Calculated properties

formula  system  method  remark  integrated s spin density within the atom's PAW sphere [electrons]  p-orbital spin population in the atom's PAW sphere [electrons]
low-density a-InGaZnO4 model with ρ = 5.24 g·cm⁻³  O atom (neighbours Zn at 2.04 Å (which has 4 O), Zn at 2.09 Å (4 O), Zn at 2.09 Å (4 O), In at 2.18 Å (5 O); 2.44 Å from the defect) at interstitial H (charge 0; as H on metal; nearest metals Zn at 1.7 Å, In at 2.2 Å, Zn at 2.5 Å, Ga at 2.8 Å and In at 3.1 Å)  DFT (r2SCAN)  a learned potential made the glass; the structure isn't a minimum in HSE06; this form is never the stable one in HSE06  0.005  0.131